Simulation summary

| Compound | Case | Functional | Remark | BE(O 1s) relative to E_vac of the surface prior to adsorption (single-line experimental calibration) [eV] | O 1s binding energy shift relative to the substrate peak [eV] | ΔBE_initial(O 1s) vs. substrate peak [eV] | Core-hole screening contribution to the O 1s BE shift relative to the substrate signal [eV] |
|---|---|---|---|---|---|---|---|
| hydroxylated (-111) face of monoclinic-phase HfO2 bearing 2.3 terminal and 2.3 bridging OH groups per square nanometer | surface O atom (bonded to Hf, and to Zr of the adsorbate; accepting an H bond from O; level with the adsorbate-free surface's top heavy atom) beside the adsorbed product of the step O-H* + Zr(NMe2)4 → O-Zr(NMe2)3* + HNMe2, coverage 0.76 per nm² | r²SCAN ΔSCF on r²SCAN+rVV10 geometries | its lab check passed, but had no case like this; the product may have lower forms | 534.94 | -0.26 | -0.21 | -0.05 |
| SiO2(101) (α-cristobalite, single SiOH: 4.9 nm⁻²) | surface O atom (bonded to Si, and to Hf of the adsorbate; 0.3 Å below the adsorbate-free surface's top heavy atom) beside the adsorbed product of the step O-HfBr3* + NH3 → O-HfBr2(NH2)* + HBr (earlier: HfBr4 binds at O-H and loses Br as HBr), coverage 0.61 per nm² | r²SCAN ΔSCF on r²SCAN+rVV10 geometries | its lab check passed, but had no case like this; the product may have lower forms | 537.15 | -0.83 | -0.15 | -0.68 |
| am-Al2O3 with a surface OH concentration of 7.2 per nm² | surface O atom (bonded to 2 H; accepting 2 H bonds from O, donating an H bond to O; 0.5 Å above the adsorbate-free surface's top heavy atom) beside reacted MeCHO (bonded to the surface, from which H2O came loose), coverage 0.90 per nm² | r²SCAN ΔSCF on r²SCAN+rVV10 geometries | one small patch, and a learned potential made the glass; the surface is metastable, as it has a lower form; other products may be lower | 538.30 | 2.27 | 0.89 | 1.38 |